Crystal; Space group; Theory; Density [g/cm^3]; Mean nearest-neighbour distance [Å]; Cell length a [Å]; Cell parameter along the b axis [Å]; Unit-cell parameter c [Å]; Average distance between Ta and its 6 nearest neighbours [Å]
Sc2TaNbO8; C222; DFT-PBEsol; 5.202; 1.988; 5.551; 10.19; 5.551; 1.984